compound & symmetry & case & theory & remark & surface energy per unit area [J m-2] \\
\hline
Cu2MgS2Se2Si & Fmm2, No. 42 & (110) face, film 8.3 angstroms in thickness & r2SCAN+SOC & doubtful: it includes the strain energy of another functional's geometry & 0.76 \\
delafossite AgO2Sc & - & (11-20) face, film 4.8 angstroms in thickness & DFT-r2SCAN & - & 1.28 \\
InRu4Sc5 & P4/mmm, No. 123 & (101) face, film 6.3 angstroms in thickness & DFT-HSE06 & doubtful: it includes the strain energy of another functional's geometry & 2.03 \\
CrV3W & C2/m, No. 12 & (001) face, film 5.8 angstroms in thickness & DFT-PBEsol & - & 3.32 \\
Hg4ZnSe4Te & Imm2 & (100) surface, 8.6 Å film & SCAN+rVV10 & doubtful: it includes the strain energy of another functional's geometry & 0.27 \\
NbNiSn & F-43m, No. 216 & (110) face, film 6.3 angstroms in thickness & DFT (LDA) & - & 1.90 \\
Ag4Al3 & Immm, No. 71 & (100) face, film 7.6 angstroms in thickness & PBEsol+D3(BJ) & doubtful: it includes the strain energy of another functional's geometry & 1.72 \\
Br2I4Rb2Tc & C2/m, No. 12 & (001) face, film 12.6 angstroms in thickness & DFT-r2SCAN & - & 0.08 \\
CaHgP2Sr & Cmc21, No. 36 & (010) face, film 8.3 angstroms in thickness & vdW-DF3-opt1 & doubtful: it includes the strain energy of another functional's geometry & 0.90 \\
Pd2Sn & P-62m, No. 189 & (10-10) face, film 19.2 angstroms in thickness & MACE-MPA-0 (machine-learned potential) & - & 1.15 \\
CaIrO3 & R-3, No. 148 & (0001) face, film 19.4 angstroms in thickness & MACE-MPA-0 (machine-learned potential) & - & 0.65 \\
Al2AuTi3 & Cmmm, No. 65 & (010) face, film 5.9 angstroms in thickness & EAM (force field) & - & 1.04 \\
BaNiO3 & P63mc, No. 186 & (11-20) face, film 5.6 angstroms in thickness & DFT-r2SCAN & doubtful & 0.97 \\
O3OsTl & R-3, No. 148 & (11-20) face, film 8.2 angstroms in thickness & DFT-PBEsol & - & 0.59 \\
AlB2-type MgB2 & P6/mmm & (10-11) surface, 6.3 Å film & DFT-PBEsol & - & 2.11 \\
Mo5Ta4Ti & P4/mmm, No. 123 & (110) face, film 9.0 angstroms in thickness & DFT-r2SCAN & - & 2.72 \\
NbCuSn & Pnma & (010) surface, 5.8 Å film & r2SCAN+D3(BJ)-ATM & - & 1.87 \\
Ru3B & Cmcm & (110) surface, 5.3 Å film & PET-OMAD-S (machine-learned potential) & - & 3.54 \\
Al3In2P4Sb & R3m, No. 160 & (11-20) face, film 6.1 angstroms in thickness & DFT-PBEsol & - & 0.75 \\
LaNb2O6 & C2/m, No. 12 & (110) face, film 11.0 angstroms in thickness & SevenNet-l3i5 (machine-learned potential) & - & 0.58 \\
Bi2SSc2Sr2 & I4/mmm, No. 139 & (100) face, film 4.9 angstroms in thickness & DFT (LDA) & doubtful: it includes the strain energy of another functional's geometry & 0.82 \\
Br6GeSbTl & P312, No. 149 & (11-20) face, film 3.6 angstroms in thickness & r2SCAN+SOC & doubtful: it includes the strain energy of another functional's geometry & 0.12 \\
Mo3Nb5 & P4/mmm, No. 123 & (110) face, film 11.3 angstroms in thickness & SevenNet-0 (machine-learned potential) & - & 2.45 \\
Ni4Sc3Y & R-3m, No. 166 & (10-10) face, film 5.1 angstroms in thickness & r2SCAN+rVV10 & doubtful: it includes the strain energy of another functional's geometry & 1.67 \\